Calculated properties

With PBEsol, we obtain for B2 ScRu [Pm-3m, #221] a density of electronic states g(E) within roughly 0.4 eV on either side of the Fermi level of 0.922 states/eV per atom, an arithmetic mean of the Voigt and Reuss shear moduli of 58.04 GPa, a VRH-averaged elastic modulus E of 155.0 GPa, a C11 of 260.8 GPa, a C12 of 104.3 GPa and a C44 of 47.44 GPa. In the lab, ScRu (Pm-3m) shows a Young's modulus of 155 GPa (B2).